| Compound | Functional | Adatom–Au bond length (shortest) at the most stable site [angstrom] | Adatom z coordinate at its ground-state site, with the clean surface's topmost atom at z = 0 [angstrom] | Bader partial charge at the energetically preferred site [e] | abs(μ_spin) on the adatom (Hirshfeld, lowest site) [μB] | hcp-site energy referenced to the fcc site [eV] |
|---|---|---|---|---|---|---|
| a single Sn adatom on Au(111) | r²SCAN+rVV10 | 2.70 | 2.08 | 0.70 | 0.00 | 0.091 |